La-Hf-Bi compound LaHf3Bi5 (space group P-62m), at p = 4.5 GPa / GGA-PBE / relative volume change: -10.09 %